DFT results

Compound; Space group; Theory; Titanium electric field gradient (Vzz) [×10²¹ V/m²]; Asymmetry parameter η of the Ti EFG tensor; Ti quadrupolar coupling magnitude [MHz]; Highest ν_NQR(Ti) [MHz]; Rhodium electric field gradient (Vzz) [×10²¹ V/m²]; Asymmetry parameter η of the Rh EFG tensor
ordered Hf1.5Ti0.5Rh; P4/mmm; r2SCAN; 4.92; 0.00; 29.4; 6.30; -5.88; 0.00